formula & case & theory & remark & result \\
\hline
metal-insulator-metal stack of monoclinic (010) HfO$_2$ with (001) TiN electrodes & O atom (bonded to 3 Hf at 2.10 to 2.21 Å and 1 Ti at 2.23 Å; 2.1 Å into the monoclinic HfO2(010) from the electrode's outer plane) in a stack & PBEsol ΔSCF on r²SCAN geometries & atoms' shifts narrowly missed their lab check; one small model of the interface; the stack has a lower, rebuilt form; the oxide's binding energies are probably too high & O 1s core-level binding energy referenced to E$_F$ and calibrated against one experimental peak 531.55 eV \\
gaseous dichlorodioxotungsten (WO2Cl2) & O atom (bonded to W; one of 2 alike), one molecule in free space & HSE06 ΔSCF on r²SCAN+rVV10 geometries & its lab check passed, but lacked some of these elements & O 1s binding energy (referenced to the vacuum level, calibrated to one measured line) 538.16 eV; O 1s CLS relative to O coordinated to 2 H in an isolated H$_2$O molecule -1.74 eV \\
hydroxylated monoclinic ZrO2(-111), with 4.5 bridging OH per nm² & O atom (in C4H10O3P; bonded to P, and to Zr of the surface) of reacted BuPO3H2 (split into C4H10O3P (on Zr) and H (on O)), coverage 0.75 per nm² & r²SCAN ΔSCF on r²SCAN+rVV10 geometries & its lab check passed, but had no case like this; other products may be lower & O 1s core ionization energy (relative to the vacuum level of the surface with no adsorbate, calibrated using one experimental peak) 536.00 eV; O 1s core-level shift with respect to the substrate line 1.34 eV; initial-state contribution to the O 1s core-level shift relative to the substrate peak 0.36 eV; O 1s core-level shift from the substrate line (final-state part only) 0.98 eV \\
monoclinic HfO$_2$(001) slab confined between the (001) faces of two TaC electrodes & O atom (bonded to 3 Hf at 2.06 to 2.14 Å; 5.4 Å into the monoclinic HfO2(001) from the electrode's outer plane) in a stack & LAK ΔSCF on r²SCAN geometries & atoms' shifts narrowly missed their lab check; one small model of the interface; the oxide's binding energies are probably too high & O 1s core-level binding energy referenced to E$_F$ and calibrated against one experimental peak 531.32 eV \\
HfO$_2$(-111) (monoclinic, clean surface) & surface O atom (bonded to 2 Hf, and to Mo of the adsorbate; 0.2 Å above the adsorbate-free surface's top heavy atom) beside the adsorbed product of the step MoO2Cl2 → MoO2Cl* + Cl*, 0.76 nm⁻² coverage & r²SCAN ΔSCF on r²SCAN+rVV10 geometries & its lab check passed, but had no case like this; the product may have lower forms & O 1s core ionization energy (relative to the vacuum level of the surface with no adsorbate, calibrated using one experimental peak) 536.51 eV; O 1s core-level shift with respect to the substrate line 1.03 eV; initial-state contribution to the O 1s core-level shift relative to the substrate peak 1.27 eV; O 1s core-level shift from the substrate line (final-state part only) -0.24 eV \\
hydroxylated α-Al2O3(0001), with 15.3 bridging OH per nm² & surface O atom (bonded to H and 2 Al, and to Hf of the adsorbate; donating 2 H bonds to O; 0.1 Å above the adsorbate-free surface's top heavy atom; one of 2 alike) beside the adsorbed product of the step O-H* + Hf(NEtMe)4 → O-Hf(NEtMe)3* + HNEtMe, coverage 0.73 per nm² & r²SCAN ΔSCF on r²SCAN+rVV10 geometries & its lab check passed, but had no case like this; the product may have lower forms & O 1s core ionization energy (relative to the vacuum level of the surface with no adsorbate, calibrated using one experimental peak) 535.65 eV; O 1s core-level shift with respect to the substrate line 1.41 eV; initial-state contribution to the O 1s core-level shift relative to the substrate peak 1.02 eV; O 1s core-level shift from the substrate line (final-state part only) 0.39 eV \\
bare CoSi2(111), ending in a Si-Co-Si trilayer & O atom (in C2F3O; bonded to C, and to Si of the surface) of reacted CF3COOH (split into OH (on Co and Si) and C2F3O (on Co and Si)), coverage 0.91 per nm² & r²SCAN ΔSCF on r²SCAN+rVV10 geometries & its lab check passed, but had no case like this; other products may be lower & O 1s core-level binding energy relative to E$_F$ (calibrated against one experimental peak) 531.78 eV \\
non-crystalline ZrO$_2$ confined between the (001) faces of two TiN electrodes & O atom (bonded to 2 Zr at 1.94 to 2.02 Å with an angle of 110°; 3.8 Å into the amorphous ZrO2 from the electrode's outer plane) in a stack & LAK ΔSCF on r²SCAN geometries & atoms' shifts narrowly missed their lab check; one small model of the interface; the stack has a lower, rebuilt form; the oxide's binding energies are probably too high & O 1s core-level binding energy referenced to E$_F$ and calibrated against one experimental peak 529.88 eV \\
Ru(0001)-p(2×2)-O (θ = 1/4, hcp sites) & surface O atom (bonded to 3 Ru, and to Ta of the adsorbate; 0.1 Å above the adsorbate-free surface's top heavy atom) beside intact adsorbed TaF5, 0.99 nm⁻² coverage & r²SCAN ΔSCF on r²SCAN+rVV10 geometries & its lab check passed, but had no case like this & O 1s core-level binding energy relative to E$_F$ (calibrated against one experimental peak) 530.62 eV \\
Mo(110) with half a monolayer of O adsorbed at three-fold hollows in a (2×1) pattern & surface O atom (bonded to 3 Mo, and to Hf of the adsorbate; 0.2 Å above the adsorbate-free surface's top heavy atom; one of 2 alike) beside reacted HfCl4 (split into Cl3Hf (on Mo and O) and Cl (on Mo)), 0.89 nm⁻² coverage & PBEsol ΔSCF on r²SCAN+rVV10 geometries & its lab check passed, but had no case like this; other products may be lower & O 1s core-level binding energy relative to E$_F$ (calibrated against one experimental peak) 531.18 eV \\
α-cristobalite SiO$_2$(101) with a surface Si–CH$_3$ density of 4.9 nm⁻² & surface O atom (bonded to 2 Si; 1.7 Å below the surface's top heavy atom; one of 4 alike) & HSE06 ΔSCF on r²SCAN+rVV10 geometries & its lab check passed, but had no case like this & O 1s binding energy (referenced to the vacuum level, calibrated to one measured line) 536.86 eV; O 1s core-level shift with respect to the substrate line 0.12 eV \\
bare Pnma-NiSi(010) (shortest cell edge along b) & O atom (bonded to C; one of 2 alike) of intact adsorbed CoCp(CO)2, 0.89 nm⁻² coverage & r²SCAN ΔSCF on r²SCAN+rVV10 geometries & its lab check passed, but had no case like this; the thin slab distorts; the surface is metastable, as it has a lower form; partly dissociated, with a bond stretched by over 18%; a bond of the surface opens & O 1s core-level binding energy relative to E$_F$ (calibrated against one experimental peak) 531.39 eV \\